MgAu2ZnGa (P3m1) was studied in AM05 (remark: doubtful: it includes the strain energy of another functional's geometry), where its formation energy equals -0.34 eV/atom.
Within RPA@r2SCAN, RhSi$_{2}$ (Fm$\bar{3}$m) is found to have a formation energy of -0.40 eV/atom.
Within PBEsol, ScTaO4 (Cmmm) is found to have a formation energy of -3.21 eV/atom.
HgMn3S2Te2 (Cm) was studied in r2SCAN, where its formation energy equals -0.70 eV/atom.
Within r2SCAN, IrPdNi2Si2 (P4mm) is found to have a formation energy of -0.60 eV/atom.
Within PBEsol+D3(BJ), Rb4HFBr2 (P2/m, #10) (remark: doubtful: it includes the strain energy of another functional's geometry) is found to have a formation energy of -1.72 eV/atom.
Within PBEsol, LaPdZn2Al (Imm2) is found to have a formation energy of -0.54 eV/atom.
Within r2SCAN+rVV10, SnHfO3 (R3m) is found to have a formation energy of -2.76 eV/atom.
NaMgSb (P4/nmm) was studied in LDA, where its formation energy equals -0.53 eV/atom.
Within PBEsol, La$_{2}$O$_{3}$ (R$\bar{3}$c) is found to have a formation energy of -3.41 eV/atom. In experiments on La2O3 (hexagonal, P-3m1), the formation enthalpy is -428.7 kcal/mol (298.15 K).
Rb$_{2}$Na$_{2}$TiTe$_{4}$ (C222) was studied in HSE06, where its formation energy equals -1.04 eV/atom.
Within PBEsol, MgCd$_{3}$Hg$_{2}$Se$_{6}$ (P3m1) is found to have a formation energy of -0.55 eV/atom.
MgZnP (C2/m) was studied in PBEsol, where its formation energy equals -0.33 eV/atom.
Within vdW-DF-C09, VMnSe2 (P-4m2) (remark: doubtful: it includes the strain energy of another functional's geometry) is found to have a formation energy of -0.44 eV/atom.
Within r2SCAN, Ca$_{2}$BN$_{2}$I (R$\bar{3}$m) is found to have a formation energy of -1.55 eV/atom.
YNi$_{4}$Al (Cmmm) was studied in PBEsol, where its formation energy equals -0.52 eV/atom.
Within HSE06, ScTa$_{2}$Zn$_{6}$ (P6/mmm) (remark: doubtful: it includes the strain energy of another functional's geometry) is found to have a formation energy of -0.08 eV/atom.
La$_{2}$Au$_{4}$Zn$_{2}$GaSn (C222) was studied in optB88-vdW, where its formation energy equals -0.57 eV/atom.
KNaRbIrH$_{6}$ (F$\bar{4}$3m) was studied in MS1, where its formation energy equals -0.33 eV/atom.
SrAuSn (P6$_{3}$/mmc) was studied in r2SCAN, where its formation energy equals -0.75 eV/atom.
YNi$_{2}$Al (P4/mmm) was studied in r2SCAN+rVV10 (remark: doubtful: it includes the strain energy of another functional's geometry), where its formation energy equals -0.40 eV/atom.
Within PBEsol, TaNbAsN (Pc) is found to have a formation energy of -0.63 eV/atom.
Within rev-vdW-DF2, HfGeS (P4/nmm) is found to have a formation energy of -1.20 eV/atom.
Within PBEsol, Pd$_{2}$Cl$_{3}$F$_{5}$ (Cm) is found to have a formation energy of -0.85 eV/atom.
Within vdW-DF3-opt2, Re9CN2 (P-62m) is found to have a formation energy of -0.13 eV/atom.
CsVTe$_{2}$ (C2/c) was studied in vdW-DF-cx (remark: doubtful: it includes the strain energy of another functional's geometry), where its formation energy equals -0.55 eV/atom.
Within r2SCAN, BeCu$_{2}$PbSe$_{4}$ (I$\bar{4}$2m) is found to have a formation energy of -0.42 eV/atom.
Within PET-OMAD-S (machine-learned potential), Sr2AgAuPSb (Cm) is found to have a formation energy of -0.80 eV/atom.
Within LDA, Ca$_{2}$AgAu (Amm2) (remark: doubtful: it includes the strain energy of another functional's geometry) is found to have a formation energy of -0.57 eV/atom.
Within HSE06, MnCo$_{5}$P (P4/mmm) (remark: doubtful) is found to have a formation energy of -0.16 eV/atom.
Sr$_{3}$In$_{4}$ (Immm) was studied in HSE06, where its formation energy equals -0.47 eV/atom.
Lu2Sc3In2N7 (R3m) was studied in PBEsol, where its formation energy equals -1.36 eV/atom.